Simulation summary

Crystal & Symmetry & System & Theory & Result \\
\hline
Rb$_2$ZrCl$_2$Br$_4$ & C2/m, monoclinic & -2% uniaxial strain along [010] & r2SCAN & lowest ω$_{opt}$(Γ) (< 0 if imaginary) 15.48 cm⁻¹; mean electronic dielectric constant ε$_∞$ 3.188; directionally averaged long-wavelength refractive index 1.786 \\
InAl$_3$PSb$_3$ & R3m, rhombohedral & -2% uniaxial strain along [11-20] & r2SCAN & lowest ω$_{opt}$(Γ) (< 0 if imaginary) 41.49 cm⁻¹ \\